formula & symmetry & case & method & result \\
\hline
Au$_3$In$_2$Bi$_2$ & C2/m, #12 & (001) facet, 11.5 Å slab & HSE12s & mean density of states in a window of roughly ±0.2 eV centred on E$_F$ 0.309 states/eV per atom \\
MgAgCl$_3$ & R$\bar{3}$, #148 & - & PBEsol & computed E$_g$ 2.9 eV \\